Calculations on FeCoPtPd (space group Pmmm) with MACE-MPA-0 (machine-learned potential) yield a lowest optical phonon frequency at Γ (imaginary shown as negative) of 106.6 cm-1.
Calculations on ZnGeN2 (space group P-6m2) with DFT (LDA) yield a lowest optical phonon frequency at Γ (imaginary shown as negative) of -221.4 cm-1.
Calculations on TiAl3-type TaGa3 ((001) biaxial strain, ε∥ = +2%, ε⊥ = 0) with DFT (PBEsol) yield a lowest optical phonon frequency at Γ (imaginary shown as negative) of 86.25 cm-1.
With PET-OMat-S (machine-learned potential), we obtain for Sn2WReS8 (space group Pmm2) a lowest optical phonon frequency at Γ (imaginary shown as negative) of 33.57 cm-1.
Calculations on ordered AlP0.5As0.5 (space group C2) with GFN1-xTB (tight binding) yield a lowest optical phonon frequency at Γ (imaginary shown as negative) of 71.87 cm-1.
Calculations on K5AgTe3 (space group P-62m) with DFT (PBEsol) yield a lowest optical phonon frequency at Γ (imaginary shown as negative) of 22.29 cm-1.
Calculations on Ga3PAs2 (space group Cm) (+1% uniaxial strain along [010]) with GFN1-xTB (tight binding) yield a lowest optical phonon frequency at Γ (imaginary shown as negative) of 54.64 cm-1.
Calculations on HgZnSSe (space group R3m) (uniaxially strained by -3.6% along [0001]) with DFT (LDA) yield a lowest optical phonon frequency at Γ (imaginary shown as negative) of -26.96 cm-1.